Computed values

| Crystal | Symmetry | System | Theory | Remark | Result |
|---|---|---|---|---|---|
| β-Si3N4(0001) with 6.0 NH2 and 6.0 NH per nm² | - | band of the antisymmetric N-H stretch of weakly hydrogen-bonded NH2 bonded to Hf and Si (the higher in wavenumber of 2 such; one mode per cell) at the reacting site after the step N-HfCl2(NH2)* + NH3 → N-HfCl(NH2)2* + HCl (earlier: HfCl4 binds at N-H and loses Cl as HCl, then NH3 replaces the grafted group's Cl with NH2, releasing HCl), 1.5 nm² cell | GGA-PBEsol | such values missed their lab check in r2SCAN+rVV10; the product may have lower forms | harmonic wavenumber 3503 cm-1 |
| h-BN | - | substitutional Be impurity at the B site (Be_B), at the measured lattice, charge 0, spin 1/2, about C2v symmetry, nucleus: N with 2 B at 1.44 Å and 1 Be at 1.58 Å, with the most spin | HSE | - | isotropic ¹⁴N hyperfine coupling a 14.3 MHz; axial ¹⁴N hyperfine coupling b (A∥ = a + 2b) 22.7 MHz; quadrupole coupling eQVzz/h of ¹⁴N 4.47 MHz; field-gradient asymmetry η 0.72; net spin on the atom (in its Voronoi cell) 0.459 electrons; net s spin on the atom (in its PAW sphere) 0.011 electrons |
| initially uncovered monoclinic-phase ZrO2 (-111) facet following adsorption of 1.5 HCl per square nanometre | - | 1.33 nm² slab cell | RPBE//r2SCAN+rVV10 | - | shift of the vacuum level from the unmodified surface (against the potential deep in the slab) 0.21 eV |
| Ga-Zn-O in the amorphous phase (Ga:Zn at. ratio 1:1) | - | O atom (bonded to 2 Ga and 2 Zn at 1.89 to 2.22 Å), defect-free, melt-quenched sample 8 | r2SCAN with semicore states | such values missed their lab check; a learned potential made the glass | quadrupole coupling C_Q of ¹⁷O 2.92 MHz |
| the reaction Sc(Me-amd)3* → Sc(Me-amd)2* + Me-amd* on Sc/Si-terminated ScSi(010) (axes c < a < b) | - | Me-amd: N,N'-dimethylacetamidinate | r2SCAN+rVV10//rev-vdW-DF2 | the same calculation in rev-vdW-DF2 missed its lab check; DFT didn't follow the whole path | activation barrier from the adsorbed reactant 0.92 eV; energy of the transition state relative to the gas-phase reactant -3.31 eV |
| Sc-Al compound ScAl | Pm-3m | substitutional Ca impurity at the Sc site (Ca_Sc) | r²SCAN | - | Bader charge of Ca 1.16 e; magnetic moment of Ca 0 μB; relaxation volume 9.2 Å³; shortest Ca-Al distance 3.01 Å; shortest Ca-Sc distance 3.35 Å |
| hafnium zirconium oxide HfZrO4 | Pc | substitutional La impurity at the Zr site neighboring a substitutional W impurity at the Hf site (La_Zr–W_Hf), polar orthorhombic phase, alternating Hf/Zr (001) layers, charge state +1 | r²SCAN | such values missed their lab check, which had only other elements | initial-state Zr 3d binding-energy shift from the perfect crystal (one atom 3.1 Å from the defect's centre) 0.23 eV |
| monoclinic HfO2 | - | Tc incorporated on the Hf sublattice, charge -2, spin 1/2, about C1 symmetry, nucleus: Hf with 7 O at 2.03 to 2.27 Å, 3.13 Å from the atom with the most spin | PBEsol on HSE06 geometries | hardly checked against measurements for such a metal; the isotropic part lacks core polarization | isotropic ¹⁷⁷Hf hyperfine coupling a 14.7 MHz; axial ¹⁷⁷Hf hyperfine coupling b (A∥ = a + 2b) -0.20 MHz |
| CuAu-I ordered InGaAs2 | - | substitutional S impurity at the As site neighboring the In vacancy (S_As–V_In), alternating In and Ga (001) layers (actual alloy largely disordered), q = -2, point group Cs | PBEsol at r2SCAN's lattice | - | mean distance from S to 2 Ga neighbours (for the defect's S, 64-site cell, one k-point) 2.406 Å |
| In-Ga-O in the amorphous phase (In:Ga at. ratio 1:2) | - | In atom (bonded to 6 O; to 5 O without the defect; 3.44 Å from the defect) at an O vacancy holding one H (charge +1; as H on metal; the missing O was bonded to 3 Ga; nearest metals Ga at 1.9 Å, Ga at 1.9 Å, Ga at 2.6 Å, In at 3.2 Å and Ga at 3.3 Å) | r²SCAN | not checked against measurements; a learned potential made the glass; without the cell's charged background, about 0.2 eV higher per unit of positive charge; with the core hole its sign may differ | initial-state In 1s binding-energy shift (relative to its element's mean in the defect-free film) -0.47 eV; initial-state In 1s binding-energy shift (relative to the same atom without the defect) -0.15 eV |
| TS1 for Si–O cleavage by H3PO4 in the SiO2 cluster model Si(OSiH3)(OH)2-OSiH3 in aqueous solution | - | 1 further explicit water, etchant at 1 mol/L, associative path; at this point: Si-O forms | B3LYP-D4/C-PCM | - | Si-O distance (bond to the leaving group) 1.680 Å; magnitude of the imaginary frequency 86 cm-1; Si-O distance (forming bond) 2.157 Å; angle between the forming bond and the bond to the leaving group 179 degrees |
| reaction Cu(Me-amd)* → Cu(CH3NC(CH3)NCH2)* + H* on Al-terminated θ-CuAl2(001) precovered with 2.7 CH3CH(CH2)CH3 per nm² | - | 1.46 nm² cell, Me-amd: N,N'-dimethylacetamidinate | harmonic transition-state theory on optB88-vdW//rev-vdW-DF2 | the same calculation in rev-vdW-DF2 missed its lab check on clean surfaces' barriers; the surface itself rearranges; the layer rearranges into a higher form than its reference, and a lower one may exist; the search may have missed a lower arrangement of the layer; may be too fast, as any rise to the separated fragments isn't counted | log10 of the forward rate constant in s⁻¹ (200 °C) 4.3; log10 of the forward rate constant in s⁻¹ (300 °C) 5.7; log10 of the forward rate constant in s⁻¹ (400 °C) 6.6; log10 of the reaction probability per collision from the gas (300 °C, if the layer doesn't block it) 0.0 |